TASK on r2SCAN geometries gives Fd-3m Ge_(1−x)As_x with x = 1.85% (8.1×10²⁰ substitutional As atoms per cm³) (periodic dopants in the neutral charge state, undoped r2SCAN lattice vectors, spin-orbit effects omitted, bottom of the conduction band taken at L) (remark: not checked against measurements) a height of the zone-center valley above the bottom of the conduction band in the pure host of -0.077 eV, an energy of the conduction-band valley 0.81 of the way from the zone centre to X in the undoped crystal, measured from the conduction-band edge of 0.439 eV and a shift in CB valley position relative to EC after doping, at 0.81 of the distance from the zone center to X of 0.065 eV.